Computed values

tetragonal ordered Mg0.4Hg0.6O (No. 139) by HSE06 hybrid DFT -> theoretical band gap 0.00 eV
orthorhombic ordered Mg0.25Cd0.75Te (No. 25), shear strain of +1.2% between the [001] and [010] directions by r2SCAN meta-GGA -> theoretical band gap 1.57 eV